Computed values

| compound | space group | system | method | remark | result |
|---|---|---|---|---|---|
| NiMn | No. 123 | - | PBEsol+DMFT | - | largest long-lived d-shell local moment in the paramagnetic state 2.806 μB; maximum equal-time d-shell moment 3.173 μB |
| B7NP6 | No. 119 | - | GFN1-xTB (tight binding) | - | mean atomic volume 11.1 Å³ per atom |
| C6H5BrN2 | No. 2 | - | rVV10 | doubtful | electron effective mass m* 5.62 m₀ |
| Sc2GeO4 | Fd-3m | - | DFT-PBEsol | - | wavenumber of the lowest-lying optical phonon at the Brillouin zone centre (negative if imaginary) 138.4 1/cm |
| Pd3InSnBi | No. 146 | - | DFT-PBEsol | - | E_f -0.33 eV per atom |
| GaCdBi2 | No. 225 | - | SevenNet-l3i5 (machine-learned potential) | without LO-TO splitting | maximum zone-center phonon frequency (no LO-TO splitting) 76 1/cm |
| ThPb | I41/amd | - | PBEsol+SOC | - | calculated E_gap 0.00 eV |
| PbSn5Se6 | No. 12 | - | TM | - | mean atomic volume 26.8 Å³ per atom |
| CS2 | P42/mnm | at 1.5 GPa | optB88-vdW | - | electron effective mass m* 0.95 m₀ |
| MoP2 | C2/m | - | PBEsol+SOC | doubtful: it includes the strain energy of another functional's geometry | relative energy vs. the Cmc21 polymorph 16.07 meV per atom |
| Bi2Si3S9 | No. 176 | - | SevenNet-0+D3(BJ) (machine-learned potential) | - | E_f -0.55 eV per atom |
| L12 TaCo3 | No. 221 | +3% uniaxial strain along [111] | DFT (LDA) | - | DOS near EF (about ±0.2 eV) 1.019 states/eV per atom; mean carrier speed at the Fermi energy 2.515 10⁵ m/s; E_strained − E_unstrained 14.55 meV per atom; uniaxial stress σ (positive in tension) 13.63 GPa |